The Sc_La defect in A-type La2O3 (net spin 1 μB at charge +1 and 0 μB at charge 0) was studied in HISS (remark: such values missed their lab check), where its relaxation energy in charge state +1, from the equilibrium geometry of charge state 0 equals 1.10 eV, its Huang-Rhys parameter for charge state +1, from the relaxed geometry of charge state 0 equals 39, its 1D effective phonon energy ħΩ, charge +1, +1/0 CCD equals 24 meV, its relaxation energy in charge state 0, from the equilibrium geometry of charge state +1 equals 1.19 eV, its Huang-Rhys parameter for charge state 0, from the relaxed geometry of charge state +1 equals 40 and its 1D effective phonon energy ħΩ, charge 0, +1/0 CCD equals 25 meV.
Within DFT-HSE06, a Mg_Hf-Va_O pair in monoclinic HfO2 (space group P2_1/c) (on the O site with 3 Hf neighbours at a mean 2.08 Å, net spin 0 μB at charge +2 and 1 μB at charge +1) (remark: one charge is never the lowest (negative U); the carrier changes its orbital on the way; one vibration describes it poorly; the host also self-traps holes; such barriers missed their lab check, and real ones can be far lower) is found to have a classical hole-capture energy barrier from the crossing of the configuration-coordinate curves, initial charge +1 of 0.51 eV.